Calculated properties

formula & space group & case & method & remark & result & experiment \\
\hline
C18H10Cl2O2S2 & P-1, No. 2 & -1.2% [100] uniaxial strain & LAK & doubtful & m_e* 5.85 m_e & - \\
LiAgWO4 & I-4 & - & MACE-MPA-0 (machine-learned potential) & - & softest optical mode frequency at q = 0 (negative if unstable) 47.22 cm-1 & - \\
WNi7 & Fm-3m, No. 225 & - & GGA-PBEsol & - & net magnetic moment μ 0.14 μ_B/atom & - \\
Hf4AuGeC2 & P-6m2, No. 187 & +3% (0001) biaxial strain, out-of-plane dimension fixed & r2SCAN+SOC & - & electronic DOS in a window of about ±0.2 eV centered on the Fermi energy 0.438 states/eV per atom; strain energy 33.14 meV atom⁻¹; average in-plane stress (tensile positive) 10.32 GPa & - \\
CeCu2Sn2 & I4/mmm, No. 139 & - & HSE & - & V/N 21.5 Å³/atom & - \\
Sr3Sc4O9 & R3, No. 146 & - & MACE-MPA-0 (machine-learned potential) & - & E_f -3.40 eV atom⁻¹ & - \\
Pb2CdO3 & I4/mmm, No. 139 & - & r²SCAN & - & E_f -1.16 eV atom⁻¹ & - \\
HfGeO4 & I-4m2, No. 119 & - & GGA-PBEsol & - & elastic constant C33 261.4 GPa; elastic constant C44 44.91 GPa; Poisson's ratio from the Hill-averaged bulk and shear moduli 0.354; longitudinal acoustic velocity (polycrystalline average) 6.110 km/s; polycrystalline transverse sound velocity 2.903 km/s; θ_D from elastic constants 421.2 K & - \\
Sr4Zn3Ga & Pmm2, No. 25 & - & r²SCAN & - & V/N 31.2 Å³/atom & - \\
CrNi6Sn & P4/mmm, No. 123 & - & MACE-MPA-0 (machine-learned potential) & - & V/N 12.0 Å³/atom & - \\
MnFeRhGe & F-43m & -1.6% biaxial strain in the (111) plane & PET-OMat-S (machine-learned potential) & - & V/N 12.6 Å³/atom & - \\
Ti2Br3ClI2 & Pm, No. 6 & +3% [001]/[010] shear strain & r2SCAN+D3(BJ) & - & strain energy 0.484 meV atom⁻¹; shear stress τ 0.169 GPa & - \\
CsH & Pm-3m, No. 221 & (111) plane strained biaxially by +3% & GGA-PBEsol & - & harmonic mean of the directional hole effective masses 0.402 m_e; strain energy 3.316 meV atom⁻¹; average in-plane stress (tensile positive) 0.711 GPa & - \\
MgAu2F12 & P-4m2, No. 115 & P = 0.5 GPa & r2SCAN+D3(BJ) & - & lattice constant a 5.900 Å; lattice constant c 6.347 Å; crystal density 4.857 g/cm^3; mean NN distance 1.945 Å; smallest first-neighbour distance of fluorine 1.902 Å; distance from F to its farthest first-shell neighbor 1.932 Å & - \\
Cu3SbS4 & Amm2, No. 38 & Imm2 ordered phase & HSE & doubtful: a label or description may not fit the structure that was computed & theoretical E_gap 0.00 eV & Cu3SbS4 (famatinite, I-42m): band gap = 0.74 eV (298 K) \\
Mg2Cu2Si3 & C2/m, No. 12 & - & GGA-PBEsol & - & E_f -0.07 eV atom⁻¹ & - \\